compound; symmetry; case; method; remark; surface energy [J/m²]
barium strontium tantalum oxide Ba2SrTaO6; C2/m; (010) face, 12.1-Å-thick slab; SevenNet-0 (machine-learned potential); -; 0.75
intermetallic AuInBi(11-20); P3m1; 7.0-Å-thick slab; hybrid DFT (HSE06); doubtful: it includes the strain energy of another functional's geometry; 0.51
Cs5HBr4(001); I4/mmm; 17.6-Å-thick slab; hybrid DFT (HSE06); -; 0.08
Zr5FePt2; Pbam; (100) surface, 7.2 Å film; DFT (LDA); doubtful: it includes the strain energy of another functional's geometry; 1.83
intermetallic CrMn2Co(110); P4/mmm; 8.1-Å-thick slab; optPBE-vdW; doubtful: it includes the strain energy of another functional's geometry; 2.58
strontium vanadium oxide SrV3O8; C2/m; (100) face, 8.6-Å-thick slab; r2SCAN+rVV10; doubtful: it includes the strain energy of another functional's geometry; 1.25
MgHg2Zn2Te5; I-4m2; (100) surface, 4.5 Å film; hybrid DFT (HSE06); -; 0.17
Zn2OS(110); I-42d; 8.7-Å-thick slab; WC; doubtful: it includes the strain energy of another functional's geometry; 0.82
intermetallic Zr2Co2Sn(100); Cmmm; 5.8-Å-thick slab; DFT-PBEsol; -; 1.99
ZrBi; P4/nmm; (101) surface, 13.4 Å film; hybrid DFT (HSE06); doubtful: it includes the strain energy of another functional's geometry; 1.07
GaTaO4; C2/m; (100) surface, 6.0 Å film; hybrid DFT (HSE06); -; 1.81
yttrium zirconium arsenide Y2ZrAs3; I4/mmm; (110) face, 11.2-Å-thick slab; DFT-PBEsol; -; 0.71